Computed values

*CH3O → *CH3 + *O over Ru(10-15) by optB88-vdW//rev-vdW-DF2 (remark: the same calculation in rev-vdW-DF2 missed its lab check) => intrinsic activation energy of the surface step, from the adsorbed reactant 1.42 eV
reaction Al(acac)(CH3)2* → Al(CH3)2* + acac* on Mo(111), acac: acetylacetonate by optB88-vdW//rev-vdW-DF2 (remark: the same calculation in rev-vdW-DF2 missed its lab check; the barrier may be far too high, as the path may not begin at the reactant's lowest pose) => intrinsic activation energy of the surface step, from the adsorbed reactant 0.48 eV, ETS − E(gas-phase reactant) -2.48 eV